Simulation summary

Task: estimate the DFT-PBEsol result for the (100) surface of HfTiAg in I4mm (6.1 Å film).
Answer: density of states within about 0.2 eV of the Fermi level 1.314 states/eV per atom

Q: What does DFT-PBE give for the (100) surface of LaSi2NbO8 in I-4m2 (3.5 Å film)?
A: The electron affinity is 5.39 eV.

Q: What does LAK give for WTeMo2O12 in Cm (remark: doubtful: it includes the strain energy of another functional's geometry)?
A: The energy of mixing from WMoO6 and TeMoO6 in the Cmm2 structure is 1.643 meV/atom.

Q: What does DFT-PBEsol give for the ordered Sc0.5In0.5N(10-10) surface in R-3m (3.8 Å thick)?
A: The surface energy is 1.77 J/m².

Task: estimate the DFT (LDA) result for ordered GaP0.5Sb0.5 in P3m1.
Answer: density of states within about 0.4 eV of the Fermi level 0.067 states/eV per atom

Q: What does MACE-MPA-0+D3(BJ) (machine-learned potential) give for Mg3TeO6 in R-3?
A: The formation energy is -2.39 eV per atom.

Q: What does DFT-PBEsol give for a (010)-oriented surface of titanium niobium oxide (TiNbO4) in Cmmm (6.8 Å thick)?
A: The density of states within about 0.2 eV of the Fermi level is 0.664 states/eV per atom.

Task: estimate the DFT (LDA) result for a neutral V_Ti center in titanium tantalum silicide (TiTaSi4) in Amm2 (calculated in a cell of 30 atoms).
Answer: density of states within about 0.4 eV of the Fermi level 0.342 states/eV per atom